At the harmonic transition-state theory on RPBE//rev-vdW-DF2 level, the reaction Rh(EtCp)(cod)* → Rh(cod)* + (EtCp)* on Rh(211) precovered with 7.3 CO per nm² (1.78 nm² cell, cod: 1,5-cyclooctadiene) (remark: may be too fast, as any rise to the separated fragments isn't counted; the reactant is unbound in this method, so this means little) shows a log10 of the forward rate constant in s⁻¹ at 200 °C of 5.2, a log10 of the forward rate constant in s⁻¹ at 300 °C of 6.5 and a log10 of the forward rate constant in s⁻¹ at 400 °C of 7.5.